1. MgHgZn2Te4 (P-4m2): HSE06 calculated E_gap 1.59 eV
2. Y₂TiInN (P4/mmm, no. 123): HSE12s calculated E_gap 0.00 eV
3. Ca2SSe (P-4m2): HSE06 calculated E_gap 3.99 eV
4. Pb2Zn2S3Te (R3m), on the lattice of Cd2Zn2S3Te: LDA calculated E_gap 0.15 eV
5. NiCoS₂ (P-4m2, no. 115), +1% [100] uniaxial strain: HSE06 (remark: doubtful: the cells may be in different spin or electronic states, so their differences needn't come from the stated change) calculated E_gap 0.40 eV
6. CrGa₂Se₄ (P-3m1, no. 164): HSE06 calculated E_gap 0.00 eV
7. BaSrS₂O₆ (R-3, no. 148): HSE06 calculated E_gap 6.02 eV
8. Pd₃Al (P4/mbm, no. 127): PBEsol calculated E_gap 0.00 eV
9. MgHgS₂ (P-4m2, no. 115): revM06 calculated E_gap 3.57 eV
10. RbPS₃ (Immm, no. 71): HSE06 calculated E_gap 2.98 eV
11. Ta₃MoN₄ (P-6m2, no. 187): HISS+SOC calculated E_gap 0.00 eV
12. K₂Sn₂Se₅S (P1, no. 1): GW (G₀W₀@PBE) calculated E_gap 2.11 eV
13. cuprous oxide (Cu₂O) (Fd-3m, no. 227): HSE06 calculated E_gap 2.65 eV [experimental value: Cu2O (cuprite, Pn-3m): band gap = 2.1 eV]
14. KCuSe (P-6m2, no. 187): PBEsol calculated E_gap 0.17 eV
15. TaFeCoSi (F-43m, no. 216): HISS calculated E_gap 0.00 eV
16. HfVWSi6 (Fmm2): HSE06 calculated E_gap 0.00 eV
17. NbVRe2 (Fm-3m): HSE06 calculated E_gap 0.00 eV
18. ZnGa2SnN4 (I-42m), on the lattice of ZnGa2GeN4: PBEsol0 calculated E_gap 3.02 eV
19. LaYTl₂TeS₃ (Pm, no. 6): DSH calculated E_gap 2.31 eV
20. HfMoSn2S8 (C2/m), at 2 GPa: HSE03 calculated E_gap 0.00 eV
21. YIn₄As₅ (I-4m2, no. 119): HISS calculated E_gap 1.02 eV
22. TlMgZnBO₃Br₂ (R3, no. 146): HSE06 calculated E_gap 4.40 eV
23. Cu₃AsSe₄ (P-43m, no. 215), under 1.5 GPa pressure: PBEsol calculated E_gap 0.00 eV [experimental value: Cu3AsSe4 (I-42m) at ambient pressure: band gap = 0.88 eV (298 K)]
24. YZr₃ (P-6m2, no. 187): LDA (VWN) calculated E_gap 0.00 eV